DFT results

gas-phase ligand-exchange reaction Ni(CH2CHCH2)2 + BH3 → NiH(CH2CHCH2) + BH2CH2CHCH2
functional: ωB97X-D3(BJ)
Ni-H distance (new bond in the first product): 1.49 Å
Ni-H Mayer bond order (new bond in the first product): 0.83
Hirshfeld charge on the Ni in the first product: 0.13 e
B-C distance (new bond in the second product): 1.57 Å
B-C Mayer bond order (new bond in the second product): 1.07
Hirshfeld charge on the B in the second product: 0.10 e

gaseous NiH(dmap), name: (1-dimethylamino-2-propoxo)hydridonickel
functional: ωB97X-D3(BJ)
Ni-H distance (center to ligand): 1.561 Å
Ni-O distance: 1.813 Å
Ni-N distance: 2.082 Å
H-Ni-N angle: 106 degrees
H-Ni-O angle: 153 degrees
N-Ni-O angle: 87 degrees